First-principles data

Compound & Symmetry & System & Theory & Remark & Result \\
\hline
otherwise unpassivated GaAs(110) surface & - & reaction C2H5* + H* → C2H6(g) (recombinative desorption) at two top atoms that face each other across a trough (Ga-C2H5 and As-H), in-plane supercell area 1.35 nm² & r²SCAN+rVV10 & - & d(C–H) at the TS (bond formed) 1.53 angstrom; transition-state interatomic distance of the Ga–C bond broken in the reaction 2.17 angstrom; transition-state interatomic distance of the As–H bond broken in the reaction 1.79 angstrom; lower bound on the imaginary frequency of the transition state 1189 1/cm \\
NbAl3 & I4/mmm & D022 structure, under a constant hydrostatic pressure of 8 GPa, in tension along [001], other stresses relaxed, stress and strain counted from the hydrostatic state & r2SCAN & past the first instability in r2SCAN & minimum eigenvalue of the acoustic tensor at 20% tensile strain 20.8 GPa; minimum eigenvalue of the acoustic tensor at 22.5% tensile strain 14.2 GPa \\
dissociation SiH$_{2}$I$_{2}$* → SiHI$_{2}$* + H* on the mixed Ru/Si-terminated RuSi(110) surface (CsCl structure) precovered with 2.1 tmm per nm² & - & 0.97 nm² cell, tmm: trimethylenemethane & RPBE//rev-vdW-DF2 & the surface itself rearranges; the layer rearranges into a higher form than its reference, and a lower one may exist; the barrier may be too low, as DFT didn't follow the whole path & transition-state energy relative to the separately adsorbed products 1.22 eV; TS energy vs. gas-phase reactant 0.32 eV \\
elementary step CHCCH(CH)O* + * → CHCHO* + CHC* on Rh(100) & - & - & harmonic transition-state theory on r²SCAN+rVV10//rev-vdW-DF2 & the same calculation in rev-vdW-DF2 missed its lab check on barriers & base-10 logarithm of the forward reaction rate constant in s⁻¹ at 200 °C 7.7; base-10 logarithm of the forward reaction rate constant in s⁻¹ at 300 °C 8.8; base-10 logarithm of the forward reaction rate constant in s⁻¹ at 400 °C 9.5; log10 of the reverse rate coefficient in s⁻¹ per surface site at 300 °C, for unit coverages of the reacting species -1.6 \\